Computed values

Formula & Symmetry & Case & Theory & Remark & Result \\
\hline
GaP (gallium phosphide) & - & cadmium–nitrogen defect pair (CdGa–NP), charge -1, C3v symmetry, local vibrational mode: the 2nd highest of 2 & r2SCAN meta-GGA & - & fraction of the mode's kinetic energy localized on the defect's N atom 0.83; angle of the mode eigenvector to a ⟨111⟩ axis at the defect's nitrogen atom 0 deg \\
cubic CaF2 (calcium fluoride) & #225 & hydrogen in an interstitial position (H_i), charge +1, D2h symmetry, local vibrational mode: the 2nd highest of 3, a bend or wag of H across its bonds to F and F & r2SCAN meta-GGA & - & fraction of the mode's kinetic energy localized on the defect's H atom 0.99; angle of the mode eigenvector to a ⟨110⟩ axis at the defect's hydrogen atom 2 deg \\
bixbyite indium(III) oxide & - & silicon–titanium defect pair (SiIn–TiIn), charge +2, C1 symmetry, local vibrational mode: the 5th highest of 5 found about its light atoms & r2SCAN meta-GGA & - & fraction of the mode's kinetic energy on a nearby O atom (largest contribution among 3 such atoms) 0.34; fraction of the mode's kinetic energy on one O atom 1.69 Å from the defect Si atom 0.14; fraction of the mode's kinetic energy localized on the defect's Si atom 0.11; fraction of the mode's kinetic energy on one O atom 1.70 Å from the defect Si atom 0.10; squared amplitude of the normalised mass-weighted eigenvector on a nearby O atom (2nd largest value among 3 such atoms) 0.08; fractional contribution of a nearby oxygen atom to the kinetic energy of the mode (3rd highest of 3 such contributions) 0.06 \\
Ge (germanium) & - & nitrogen–oxygen defect pair (N_Ge–O_i), at the measured lattice, charge 0, C1 symmetry, local vibrational mode: the 2nd highest of 4 & r2SCAN meta-GGA & the cell may be too small & fraction of the mode's kinetic energy localized on the defect's N atom 0.90; fractional contribution to the mode kinetic energy from a Ge neighbour 1.76 Å away from the O of the defect 0.04; fractional contribution to the mode kinetic energy from a Ge neighbour 1.93 Å away from the N of the defect 0.04; fraction of the mode's kinetic energy localized on the defect's O atom 0.03; angle of the mode eigenvector to a ⟨110⟩ axis at the defect's nitrogen atom 5 deg \\
c-boron arsenide & - & carbon atom occupying an arsenic lattice site (CAs), charge -1, Td symmetry, local vibrational mode: the highest of 4, 3-fold degenerate & r2SCAN meta-GGA & may lie within the host's longitudinal optical band & fraction of the mode's kinetic energy localized on the defect's C atom 0.56; largest single-atom fractional contribution to the mode kinetic energy among the 4 B neighbors 1.73 Å away from the C of the defect 0.09; fraction of the mode's kinetic energy on a B atom 1.73 Å from the defect's C atom (2nd largest fraction among 4 such atoms) 0.09; mode KE fraction on one B at 1.73 Å from defect C (3rd highest of 4 values) 0.09; kinetic energy fraction of the mode localized on the 4th largest contributor of the 4 B neighbors at 1.73 Å from the defect C 0.08 \\
ZnO (zinc oxide) & - & magnesium–silicon defect pair (MgZn–SiZn), charge +2, Cs symmetry, local vibrational mode: the 5th highest of 9 found about its light atoms & r2SCAN meta-GGA & further local modes may be missing; may lie within the host's longitudinal optical band & fraction of the mode's kinetic energy localized on the defect's Mg atom 0.26; fraction of the mode's kinetic energy on an O atom 1.94 Å from the defect's Mg (larger fraction of 2 such atoms) 0.23; mode kinetic energy fraction on O at 1.94 Å from the defect Mg atom (lower value of 2 such neighbors) 0.20; angle between the c axis and the displacement of the defect Mg atom 89 deg \\
GaN (gallium nitride) & - & beryllium in an interstitial position (Be_i), charge +2, C3v symmetry, local vibrational mode: the highest of 3, 2-fold degenerate & r2SCAN meta-GGA & - & fraction of the mode's kinetic energy localized on the defect's Be atom 0.63; KE(N)/KE(mode) for N at 1.68 Å from defect Be (maximum over 3 such atoms) 0.08; mode kinetic energy fraction on N at 1.68 Å from the defect Be atom (2nd highest value among 3 such neighbors) 0.07; fraction of the mode's kinetic energy on an N atom 1.68 Å from the defect's Be (3rd largest fraction among 3 such atoms) 0.07 \\
zinc-blende InP & F-43m & Be on In's site next to O on P's site, charge +2, Cs symmetry, local vibrational mode: the 7th highest of 8 found about its light atoms, in a phonon gap & r2SCAN meta-GGA & - & higher of the kinetic energy distribution (KED) fractions for the 2 phosphorus atoms 2.16 Å from the defect's beryllium 0.29; lower of the kinetic energy distribution (KED) fractions for the 2 phosphorus atoms 2.16 Å from the defect's beryllium 0.28; fraction of the mode's kinetic energy localized on the defect's O atom 0.12; fraction of the mode's kinetic energy localized on the defect's Be atom 0.09 \\
CdTe (cadmium telluride) & - & sodium–hydrogen defect pair (Na_Cd–H_i), charge 0, C3v symmetry, local vibrational mode: the 3rd highest of 4, 2-fold degenerate & r2SCAN meta-GGA & - & mode KE fraction on one Cd at 3.23 Å from defect Na (3rd highest of 3 values) 0.03 \\
cubic C (carbon) & #227 & magnesium–hydrogen defect pair (Mg_C–H_i), charge -1, Cs symmetry, local vibrational mode: the 3rd highest of 4, mostly of atoms other than the defect's H and Mg & r2SCAN meta-GGA & may depend on the cell's size and k-points & higher of the kinetic energy distribution (KED) fractions for the 2 carbon atoms 1.78 Å from the defect's magnesium 0.27; lower of the kinetic energy distribution (KED) fractions for the 2 carbon atoms 1.78 Å from the defect's magnesium 0.26; fraction of the mode's kinetic energy localized on the defect's Mg atom 0.10; normalised kinetic energy distribution (KED) weight of the C atom contributing more to the mode out of 2 nearby 0.05; squared amplitude of the normalized mass-weighted eigenvector on a nearby C atom (smaller value of 2 such atoms) 0.05; higher of the kinetic energy distribution (KED) fractions for the 2 carbon atoms 2.00 Å from the defect's magnesium 0.03 \\
HfZrO4 (HZO) & #7 & oxygen interstitial (O_i), polar orthorhombic phase, Hf and Zr in alternate (001) planes, charge -2, C1 symmetry, local vibrational mode: the only one & r2SCAN meta-GGA & may lie within the host's longitudinal optical band & fraction of the mode's kinetic energy on a nearby O atom 0.26; squared amplitude of the normalized mass-weighted eigenvector on one O atom at a distance of 2.29 Å from the defect O 0.15; squared amplitude of the normalized mass-weighted eigenvector on one O atom at a distance of 2.38 Å from the defect O 0.14; fraction of the mode's kinetic energy localized on the defect's O atom 0.11; squared amplitude of the normalized mass-weighted eigenvector on one O atom at a distance of 2.43 Å from the defect O 0.04 \\
beta-silicon nitride & #176 & germanium–silicon defect pair (GeSi–SiN), charge +2, Cs symmetry, local vibrational mode: the 2nd highest of 3, mostly of atoms other than the defect's Si, in a phonon gap & r2SCAN meta-GGA & - & fraction of the mode's kinetic energy on an N atom 1.72 Å from the defect's Si (larger fraction of 2 such atoms) 0.42; mode kinetic energy fraction on N at 1.72 Å from the defect Si atom (lower value of 2 such neighbors) 0.26 \\
monoclinic zirconium dioxide & #14 & lanthanum–silicon defect pair (LaZr–SiZr), charge -1, C1 symmetry, local vibrational mode: the highest of 3, mainly a stretch of O-Si & r2SCAN meta-GGA & - & fraction of the mode's kinetic energy on one O atom 1.62 Å from the defect Si atom 0.71; fraction of the mode's kinetic energy localized on the defect's Si atom 0.19; fraction of the mode's kinetic energy on one O atom 1.67 Å from the defect Si atom 0.04 \\
theta-Al2O3 & C2/m & Hf on Al's site next to interstitial H, charge 0, Cs symmetry, local vibrational mode: the 2nd highest of 3 & r2SCAN meta-GGA & - & fraction of the mode's kinetic energy localized on the defect's H atom 0.95; fraction of the mode's kinetic energy on one O atom 2.18 Å from the defect H atom 0.03 \\
bixbyite yttria & - & hydrogen–oxygen defect pair (H_i–O_i), charge -1, C1 symmetry, local vibrational mode: the highest of 5, mainly a stretch of O-H & r2SCAN meta-GGA & - & fraction of the mode's kinetic energy localized on the defect's H atom 0.92; fraction of the mode's kinetic energy localized on the defect's O atom 0.07; angle of the mode eigenvector to a ⟨110⟩ axis at the defect's hydrogen atom 25 deg \\
2H-WS2 & P63/mmc & N on S's site next to interstitial H, 2H polytype, at the measured lattice, charge 0, C3v symmetry, local vibrational mode: the 2nd highest of 4, a bend or wag of H across its bond to N, 2-fold degenerate & r2SCAN meta-GGA & - & fraction of the mode's kinetic energy localized on the defect's H atom 0.89; fraction of the mode's kinetic energy localized on the defect's N atom 0.11 \\